Computed values

Compound & Functional & Remark & Thermochemical onset at 0 K [eV] \\
\hline
gas-phase dissociative electron attachment e⁻ + Rh(allyl)(CO)2 → Rh(CO)2 + allyl⁻ & r²SCAN-D4//ωB97X-D3(BJ) & not checked against measurements & 2.83 \\